Calculated properties

Q: What does r2SCAN give for an O vacancy with added N near the interface of amorphous HfO2 on amorphous SiO2 (1.2 Å into the amorphous HfO2 from interface 1) (remark: one site in one model; a metastable level in HSE06; the passivant doesn't stay bonded at the defect; a nearby site is lower; a lower state of another sort isn't counted; includes a wider rearrangement of the stack; an unsure charge correction; the same calculation in HSE06 missed its lab check)?
A: The Et − Ev (+5/+4), a-HfO2 is 1.24 eV.

Task: estimate the PBEsol on r2SCAN geometries result for Os diffusing by the vacancy mechanism in tantalum(III) nitride (TaN) in P-6m2 (replacing tantalum, with a tantalum-site vacancy as its partner) (remark: not checked against measurements; activation energies built on it missed their lab check).
Answer: migration barrier within the (001) plane 4.36 eV, upper limit on the migration energy for diffusion in all three dimensions 5.06 eV and highest transition-state energy among the impurity hops, referenced to the ground-state impurity–vacancy complex 3.83 eV

Q: What does r2SCAN give for an O atom (bonded to 4 In; to 3 In without the defect; 3.26 Å from the defect) at an O vacancy with one H 3.6 Å away (charge -1; as H on metal; the missing O was bonded to 3 In and 1 Ga; the metals nearest to the vacant site are Ga at 1.3 Å, In at 1.7 Å, In at 2.6 Å, In at 2.6 Å and In at 3.7 Å) in amorphous indium-gallium oxide (3:1 In:Ga) (remark: such values missed their lab check; a learned potential made the glass; metals trap two of the electrons, and in HSE06 such forms are almost never as stable as charge +1)?
A: The nuclear quadrupole coupling constant C_Q of ¹⁷O is -2.92 MHz and the quadrupolar asymmetry parameter ηQ is 0.51.

Task: estimate the r2SCAN result for hafnium(IV) oxide (HfO2) in Pca2_1 (polar orthorhombic structure with a > c > b, pulled along [001], all other stress components relaxed to zero) (remark: not checked against measurements; the functionals may not fail in the same way).
Answer: engineering strain at the peak of the tensile stress–strain curve 9.1 %

Task: estimate the HSE06 result for Sn on Ge's site next to a vacancy of Si in zinc-blende SiGe in F-43m (an ordered alloy, charge +1, spin 1/2, about Cs symmetry, nucleus: Si with 4 Ge at 2.39 to 2.42 Å, 6.01 Å from the atom with the most spin, mean of 2 alike) (remark: sensitive to the k-mesh; the isotropic part lacks core polarization).
Answer: ²⁹Si isotropic hf coupling (Axx + Ayy + Azz)/3 -3.57 MHz and b(²⁹Si) (A∥ = a + 2b) -3.27 MHz

Task: estimate the r2SCAN on r2SCAN+rVV10 geometries result for intact adsorbed pyridine on hydroxylated (0001) surface of wurtzite ZnO with 5.6 bridging OH groups per nm² (surface coverage 0.92 nm⁻²) (remark: the slab has an unscreened polarization field; a bond of the surface opens).
Answer: vacuum level with the adsorbate relative to that of the adsorbate-free surface -0.15 eV

Task: estimate the HISS result for B on a lattice site paired with Ga on a lattice site in diamond cubic elemental silicon (spin-polarized, total moment 1 μB at charge state -1 and 0 μB at charge state -2) (remark: the pair isn't bound at some charges; such values missed their lab check).
Answer: reorganization energy in charge state -1, from the optimized geometry of charge state -2 0.22 eV, Huang–Rhys factor in charge state -1, starting from the geometry of charge state -2 9.9, effective phonon frequency ħΩ for charge state -1 in the -1/-2 configuration coordinate diagram 22 meV, reorganization energy in charge state -2, from the optimized geometry of charge state -1 0.35 eV, Huang–Rhys factor in charge state -2, starting from the geometry of charge state -1 10 and effective phonon frequency ħΩ for charge state -2 in the -1/-2 configuration coordinate diagram 34 meV

Task: estimate the LAK on r2SCAN geometries result for a Zn atom (neighbours O at 1.88, 2.03 and 2.20 Å; H at 1.56 Å; nearest metal Zn at 2.59 Å; 1.56 Å from the defect) at an O vacancy holding one H (charge -1; as H on metal; the missing O was bonded to 1 In and 3 Zn; nearest metals Zn at 1.6 Å, Zn at 1.9 Å, In at 2.1 Å, Zn at 2.5 Å and Zn at 3.1 Å) in amorphous indium-zinc oxide (1:5 In:Zn) (remark: such values missed their lab check; a learned potential made the glass; it may ionize in a larger cell; metals trap two of the electrons, and in HSE06 such forms are almost never as stable as charge +1; the sign means little, as η is near 1).
Answer: ⁶⁷Zn quadrupolar coupling constant C_Q 36.7 MHz and quadrupolar asymmetry parameter ηQ 0.98

Q: What does harmonic transition-state theory on RPBE//rev-vdW-DF2 give for the reaction MoHCp2* → MoH(Cp)* + (Cp)* on Mo(111)?
A: The common logarithm of the rate constant of the back reaction in s⁻¹ per site, at 300 °C and unit coverages is 0.4.

Task: estimate the HSE06 on r2SCAN+rVV10 geometries result for antipolar orthorhombic (Pbca) HfO2 with Mg on 6.25% of the cation sites and compensating vacancies on 3.12% of the O sites (clamped to the polar phase's (111) plane at +2% biaxial strain, in its own lowest orientation, one quasi-random Hf30Mg2O62 cell) (remark: not checked against measurements).
Answer: computed band-gap energy (counting any defect levels) 5.5 eV

Q: What does a mean-field microkinetic model on optB88-vdW//rev-vdW-DF2 (worse than guessing on published processes) give for thermally driven ALD of Ru on Ru(10-11) with ruthenium 2,4-pentanedionate, Ru(C5H7O2)3, followed by B2H6 (doses: 10 Pa for 2 s then 100 Pa for 10 s, with 5 s purges, acac: acetylacetonate) (remark: this model missed its lab check; the precursor already loosens a ligand as it lands; the model has no sink for the precursor's carbon, so any that stays limits growth; no growth of Ru, with solid B6O favoured; that may be false, as this functional puts deposition too far uphill)?
A: The net number of Ru atoms deposited per unit area per cycle at 100 °C is 0.00 atoms/nm².

Task: estimate the r2SCAN+rVV10 result for substrate-free 1L 2H-WS2 with one Ca adatom.
Answer: most stable charge state for EF at midgap 1 e